Simulation summary

When Rb2Li2ThTe4 [C2/m] is calculated with r2SCAN+rVV10, the elastic stiffness C44 is 10.3 GPa, the elastic stiffness C55 is 13.7 GPa, the elastic stiffness C66 is 17.7 GPa, the elastic stiffness C15 is 0.5 GPa, the elastic stiffness C25 is -0.3 GPa and the elastic stiffness C35 is 1.3 GPa.
We ran r2SCAN on AlZn4Cu7 [P-1, no. 2] and found that its elastic stiffness C44 is 34.7 GPa, its elastic stiffness C55 is 56.6 GPa, its elastic stiffness C66 is 27.9 GPa, its elastic stiffness C14 is 4.3 GPa, its elastic stiffness C15 is -9.7 GPa and its elastic stiffness C16 is -7.1 GPa.
When Pt3Mg2O8 [C2/m, no. 12] is calculated with r2SCAN, the elastic stiffness C11 is 155 GPa, the elastic stiffness C12 is 70.0 GPa, the elastic stiffness C13 is 122 GPa, the elastic stiffness C22 is 284 GPa, the elastic stiffness C23 is 107 GPa and the elastic stiffness C33 is 293 GPa.
We ran r2SCAN on Ca6Ge2O [P21/c, no. 14] and found that its elastic stiffness C46 is 0.5 GPa.
When Pu2Pd2In [P4/mbm] is calculated with r2SCAN, the elastic stiffness C11 is 116 GPa, the elastic stiffness C12 is 63.3 GPa, the elastic stiffness C13 is 71.5 GPa, the elastic stiffness C33 is 112 GPa, the elastic stiffness C44 is 41.3 GPa and the elastic stiffness C66 is 35.6 GPa.
We ran r2SCAN on Ti2Ge [I4/mmm, no. 139] and found that its elastic stiffness C11 is 166 GPa, its elastic stiffness C12 is 124 GPa, its elastic stiffness C13 is 76.8 GPa, its elastic stiffness C33 is 294 GPa, its elastic stiffness C44 is 79.5 GPa and its elastic stiffness C66 is 113 GPa.
We ran r2SCAN on TiCs2P4O13 [P-1, no. 2] and found that its elastic stiffness C44 is 10.0 GPa, its elastic stiffness C55 is 18.5 GPa, its elastic stiffness C66 is 25.3 GPa, its elastic stiffness C14 is 6.1 GPa, its elastic stiffness C15 is -10.8 GPa and its elastic stiffness C16 is -10.3 GPa.
We ran r2SCAN on Ga2AuAgBa [Imm2, no. 44] and found that its elastic stiffness C44 is 32.6 GPa, its elastic stiffness C55 is 22.6 GPa and its elastic stiffness C66 is 11.9 GPa.
When Zn2PdZr [Pmmn, no. 59] is calculated with r2SCAN, the elastic stiffness C44 is 84.3 GPa, the elastic stiffness C55 is 12.3 GPa and the elastic stiffness C66 is 59.3 GPa.
When BPS4 [P222] is calculated with r2SCAN+rVV10, the elastic stiffness C44 is 12.6 GPa, the elastic stiffness C55 is 12.6 GPa and the elastic stiffness C66 is 0.5 GPa.
We ran r2SCAN on Ga4PtNiSc2 [Amm2, no. 38] and found that its elastic stiffness C11 is 167 GPa, its elastic stiffness C12 is 117 GPa, its elastic stiffness C13 is 74.6 GPa, its elastic stiffness C22 is 215 GPa, its elastic stiffness C23 is 73.1 GPa and its elastic stiffness C33 is 218 GPa.
When Al8Cr3 [C2/m, no. 12] is calculated with r2SCAN, the elastic stiffness C44 is 105 GPa, the elastic stiffness C55 is 72.5 GPa, the elastic stiffness C66 is 98.7 GPa, the elastic stiffness C15 is 0.6 GPa, the elastic stiffness C25 is -11.1 GPa and the elastic stiffness C35 is 6.6 GPa.